Simulation summary

With AM05, we obtain for Zr4CuAl intermetallic (space group No. 123) a DOS near E_F (about ±0.2 eV) of 0.843 states/eV per atom.
Calculations on NiAg3 intermetallic (space group No. 194) with SCAN yield a DOS near E_F (about ±0.2 eV) of 0.489 states/eV per atom.
With DFT (r2SCAN), we obtain for the scandium carbide Sc2C (space group No. 164) (-2.25% biaxial (0001) strain at constant perpendicular cell length) a DOS near E_F (about ±0.2 eV) of 0.708 states/eV per atom, an average electron speed at the Fermi level of 2.272 10⁵ m/s, a strain energy per atom of 15.11 meV per atom and a half-trace of the in-plane stress tensor (compression negative) of -6.304 GPa.
With r2SCAN+SOC, we obtain for Nb2CrMn (space group Fm-3m) a DOS near E_F (about ±0.2 eV) of 0.826 states/eV per atom.
With OFR2, we obtain for Co3Ni4 intermetallic (space group No. 146) ([1-100]–[0001] shear strain: +3%) a DOS near E_F (about ±0.2 eV) of 1.075 states/eV per atom, a degree of spin polarisation around E_F of -72.10 % and a maximum local spin moment of 1.705 Bohr magnetons.
Calculations on Mn3IrCu2Al3 intermetallic (space group No. 189) (12 GPa) with DFT (r2SCAN) yield a DOS near E_F (about ±0.2 eV) of 0.414 states/eV per atom, a degree of spin polarisation around E_F of -36.00 % and a maximum local spin moment of 3.600 Bohr magnetons.
With DFT (PBEsol), we obtain for RhCo5Ni4 intermetallic (space group No. 156) (ε_biax = -0.75% in the (0001) plane) a DOS near E_F (about ±0.2 eV) of 1.090 states/eV per atom, a degree of spin polarisation around E_F of -55.89 %, a maximum local spin moment of 1.755 Bohr magnetons, a strain energy per atom of 2.038 meV per atom and a half-trace of the in-plane stress tensor (compression negative) of -3.901 GPa.
Calculations on Sr2Pt3CuSn4 (space group P-4m2) with SOGGA yield a DOS near E_F (about ±0.2 eV) of 0.425 states/eV per atom.
With SCAN, we obtain for SbInPAs (space group No. 160) (2 GPa) a DOS near E_F (about ±0.2 eV) of 0.187 states/eV per atom and an average electron speed at the Fermi level of 5.206 10⁵ m/s.
With DFT (r2SCAN), we obtain for HfMnC (space group P-62m) (-0.8% biaxial strain in the (0001) plane) a DOS near E_F (about ±0.2 eV) of 0.473 states/eV per atom, a strain energy per atom of 2.892 meV per atom and a half-trace of the in-plane stress tensor (compression negative) of -5.042 GPa.
Calculations on Ta5Pd (space group C2/m) with DFT (PBEsol) yield a DOS near E_F (about ±0.2 eV) of 0.753 states/eV per atom.
With TM, we obtain for Y2Pt5P2 (space group P4/mmm) (remark: doubtful) a DOS near E_F (about ±0.2 eV) of 0.329 states/eV per atom.